Computed values

compound, space group, system, theory, density of states within about 0.4 eV of the Fermi level [states/eV per atom]
Lu₅Tl₃, P6₃/mcm, "neutral Lu-site vacancy (V_Lu) (8-fold site), 32-atom cell", BEEF-vdW, 1.069